Task: estimate the HSE06 result for a TaVO$_{4}$(0 0 1) slab (space group P2$_{1}$/c) (film 10.0 angstroms in thickness).
Answer: specific surface energy 1.39 J m⁻²

Task: estimate the HSE06 result for a HgCd$_{2}$S$_{2}$Te(0 1 0) slab (space group Imm2) (film 12.9 angstroms in thickness).
Answer: mean distance to the closest neighbouring atom 2.556 Å, z$_{max}$ − z$_{min}$ of the slab's atomic positions 11.20 Å and shortest interatomic distance 2.488 Å

Task: estimate the MACE-MPA-0 (machine-learned potential) result for an AlNiS$_{2}$(1 1 0) slab (space group I$\bar{4}$2d) (film 3.7 angstroms in thickness).
Answer: specific surface energy 0.45 J m⁻²

Q: What does PBEsol give for a Cr$_{\mathrm{Cu}}$ center in Cu (site fraction 1/27)?
A: The substitution energy is 1.11 eV.

Q: What does r²SCAN give for a Ni$_{6}$Ir$_{2}$Mn(0 0 1) slab (space group P$\bar{1}$) (film 16.2 angstroms in thickness) (remark: not the ground state)?
A: The specific surface energy is 2.47 J m⁻².

Q: What does HSE06 give for a SnGeSeTe(0 1 0) slab (space group R3m) (film 10.4 angstroms in thickness)?
A: The theoretical electronic band gap is 0.64 eV.

Task: estimate the HISS result for an AlGaS$_{3}$(0 1 0) slab (space group Pnma) (film 7.1 angstroms in thickness).
Answer: ionization energy 7.84 eV

Task: estimate the HISS result for an atomically thin sheet of Te$_{2}$Se (remark: doubtful).
Answer: electron affinity χ 4.88 eV

Q: What does r2SCAN+D3(BJ) give for a Bi$_{\mathrm{Se}}$ center (site 3 of 7) in Pt$_{2}$Zr$_{2}$SSe$_{7}$ (space group P3m1) (site fraction 1/21)?
A: The substitution energy is 2.89 eV.

Q: What does PET-OMat-S (machine-learned potential) give for a neutral v$_{\mathrm{Al}}$ center (site 1 of 3) in Al$_{8}$AgY$_{2}$ (space group P4/mmm) (33-atom host supercell, chemical potentials taken from the elemental phases)?
A: The formation enthalpy is 1.17 eV.

Task: estimate the PET-OMat-S (machine-learned potential) result for a Sn$_{\mathrm{Ag}}$ center in L1₂-ordered AgPt$_{3}$ (site fraction 1/8).
Answer: substitution energy -1.51 eV

Task: estimate the r²SCAN result for a Mo$_{\mathrm{Hf}}$ center (12-fold site) in Hf$_{5}$Te$_{4}$ (space group I4/m) (dopant: Mo, 20%).
Answer: average DOS within approximately ±0.4 eV of the Fermi level 0.455 states/eV per atom

Q: What does HISS give for a SnPd$_{2}$BaSb(0 1 0) slab (space group P2$_{1}$/m) (film 7.0 angstroms in thickness)?
A: The average DOS within approximately ±0.2 eV of the Fermi level is 0.484 states/eV per atom.

Q: What does HISS give for an InPd(1 0 0) slab (space group C2/m) (film 17.7 angstroms in thickness)?
A: The work function Φ is 4.23 eV.

Q: What does PBEsol0 give for a P$_{\mathrm{S}}$ center (site 2 of 3) in Cd$_{6}$S$_{5}$Se (space group C222) (site fraction 1/10) (remark: doubtful: the moment doesn't fit the electron count, so bands are partly filled on this k-mesh)?
A: The theoretical widest gap in the density of states around E$_{F}$ is 1.099 eV, the theoretical electronic gap between occupied and empty levels is 0.000 eV, the total magnetic moment per cell is 0.748 Bohr magnetons and the largest local spin magnetic moment μ$_{spin}$ is 0.212 Bohr magnetons.

Task: estimate the r²SCAN result for a SnGaBaH(11$\bar{2}$0) slab (space group P3m1) (film 6.8 angstroms in thickness) (remark: doubtful: the cells may differ in a second way, such as a distortion that only some of them made, so their differences needn't come from the stated change).
Answer: electron affinity χ 3.74 eV